r2SCAN meta-GGA gives an atomically thin sheet of ordered In₀.₅Ga₀.₅Se (remark: doubtful) an EA of 3.54 eV.
GFN1-xTB (tight binding) predicts that antimony incorporated on the sulfur sublattice (site 1 of 4) in NbMo₃S₈ [Pmm2] (substituted fraction x = 1/16) has an electronic density of states near the Fermi level (within about 0.4 eV) of 0.380 states/eV per atom.
GGA-PBEsol predicts that a neutral silicon vacancy (site 1 of 2) in ordered Ge₀.₂₅Si₀.₇₅O₂ [C2] (cell size N_atoms = 24) has an average displacement of first-nearest-neighbor atoms away from the defect site of -0.243 Å and a largest host-atom relaxation distance of 0.908 Å.
DFT-LDA gives a neutral sulfur vacancy (site 3 of 3) in Pb₆S₅Se [P3̄m1] (cell size N_atoms = 36) a theoretical energy separation between the highest filled and lowest empty states of 0.000 eV.
GGA-PBE predicts that an atomically thin sheet of ordered PtTe₀.₅S₁.₅ has an EA of 4.38 eV.
PW91 gives RbC₂N₃(100) surface [Pbcm] (8.6 Å thick) an ionisation energy of 6.29 eV.
MACE-MPA-0+D3(BJ) (machine-learned potential) predicts that ordered InAl₀.₅Ga₀.₅O₃ [R3] has a formation enthalpy of -2.17 eV per atom.
GGA-PBEsol predicts that the (11-20) surface of 2H-CuGaO2 [P63/mmc] (7.4 Å film) has an EA of 4.11 eV.
PBE+D2 gives an atomically thin sheet of VAsBr [P3m1] (number of layers: 1) (remark: doubtful) a vacuum work function of 4.35 eV.
MACE-MPA-0 (machine-learned potential) gives ThHfPd₆ [P6₃/mmc] a volume of 17.5 Å^3/atom.
GGA-PBEsol predicts that neutral antisite antimony on the aluminum sublattice in ordered In₀.₅Al₀.₅Sb [P4̄m2] (biaxially strained by +1% in the (001) plane, supercell of 32 atoms, pure-element chemical potentials) has an E_f of 1.52 eV.
GGA-PBEsol predicts that a film with its surfaces parallel to the (101̄0) planes of PdTe₂ (≈10 Å thick, Te → Se substitution at the outermost Te sites) has a vacuum work function of 5.28 eV.
PET-OMAD-S (machine-learned potential) predicts that neutral antisite silicon on the germanium sublattice (site 3 of 4) in GeSi₂ [Cm] (germanium-rich, 36 atoms/cell) has an E_f of -0.05 eV.
GGA-PBEsol gives ordered In₀.₅Ga₀.₅S [Pmn2₁] a me* of 0.27 m_e.
rev-vdW-DF2 gives phosphorus incorporated on the sulfur sublattice in Sn₂SH₂ [C2/m] (substituted fraction x = 1/6) a unit-cell parameter a of 8.718 Å, a cell length b of 7.591 Å, a unit cell dimension c of 5.548 Å, an avg. dopant–NN distance (14 neighbors) of 3.098 Å and a change in average atomic volume of -2.873 %.
GGA-PBEsol gives Sb substituting for Mg in MgCdTe2 [P3m1] (1 in 9) a theoretical largest Eg near the Fermi energy of 0.959 eV and a theoretical energy separation between the highest filled and lowest empty states of 0.000 eV.
r2SCAN meta-GGA predicts that a neutral nitrogen interstitial defect in anatase IrO₂ [I4₁/amd] (cell size N_atoms = 30) has an electronic density of states near the Fermi level (within about 0.4 eV) of 0.468 states/eV per atom.
PET-OMat-S (machine-learned potential) predicts that Al₂NP(112̄0) surface [P3m1] (8.7 Å thick) has a γ_surf of 0.32 J/m².
GGA-PBEsol gives a film with its surfaces parallel to the (110) planes of Zr₂PdZn (≈10 Å thick, Pd → Au substitution at the outermost Pd sites) an electronic density of states near the Fermi level (within about 0.2 eV) of 1.082 states/eV per atom.
r2SCAN meta-GGA predicts that antimony incorporated on the tin sublattice in ordered Sn₀.₅Ge₀.₅ [R3̄m] (substituted fraction x = 1/14) has an electronic density of states near the Fermi level (within about 0.4 eV) of 0.170 states/eV per atom.
r2SCAN meta-GGA predicts that Ag substituting for Cd (site 2 of 2) in Cd2SeSO8 [Pm] (1 in 4) (remark: doubtful) has a total magnetic moment per cell of 1 μ_B.
PBE+D3(BJ) gives a neutral S-on-Se antisite in ZrHfS2Se2 [P-3m1] (24-atom cell) an average displacement of first-nearest-neighbor atoms away from the defect site of -0.022 Å and a largest host-atom relaxation distance of 0.023 Å.
r2SCAN meta-GGA predicts that BaSr₂Si₆N₂O₁₂ [P3̄] has a volume of 13.1 Å^3/atom.
rev-vdW-DF2 gives NbWMo₂S₈ [Pmm2] (remark: doubtful) an electronic density of states near the Fermi level (within about 0.4 eV) of 0.286 states/eV per atom.